compound	symmetry	system	method	shortest F-Cu distance [Å]	displacement of F off the lattice site [Å]
Cu	Fm-3m	Rh-F pair (Rh on Cu's site and F on Cu's site), 108-site supercell, 4.02 Å apart, on lattice sites 3.57 Å apart, sharing no host neighbours	r2SCAN	2.22	0.46